## C₁₂H₃₂N₂Se₉ (space group C2)
rVV10 results
electron effective mass m*: 3.69 m_e

## AgBC₄N₄ (space group P-43m)
DFT (r2SCAN) results
electron effective mass m*: 2.56 m_e

## GaAgSO (space group Pc), 50% unlike-species pairs, P1 ordering
DFT-LDA results
electron effective mass m*: 0.15 m_e

## GaAl₃P₄S₁₂Se₄ (space group P1), (001) biaxial strain, ε = +1%
DFT (r2SCAN) results
electron effective mass m*: 0.89 m_e

## monoclinic NbInO₄
DFT (r2SCAN) results
remark: doubtful
electron effective mass m*: 1.16 m_e

## rocksalt AlN
WC results
electron effective mass m*: 0.40 m_e

## Ta₂SrO₆ (space group C2/m), (100) biaxial strain, ε = +1.5%
DFT (PBEsol) results
electron effective mass m*: 1.12 m_e

## Zn₇MgO₈ (space group Cm)
vdW-DF-C09 results
electron effective mass m*: 0.18 m_e

## Sr₁₀N₄SeS₃ (space group P1), (010) biaxial strain, ε = -1%
hybrid DFT (HSE06) results
electron effective mass m*: 0.30 m_e

## RbNa2Tl3I6 (space group C2/m)
MS2 results
electron effective mass m*: 0.45 m_e

## SiC (space group P3m1), +2.25% shear strain between [11-20] and [0001]
DFT (PBEsol) results
electron effective mass m*: 0.35 m_e
lab value: unstrained SiC (α, wurtzite, P63mc): electron mass 0.6 m_e

## C₂HgN₂ (space group I-42d), +4.5% shear deformation between [110] and [001]
HSE06+D3 results
electron effective mass m*: 1.32 m_e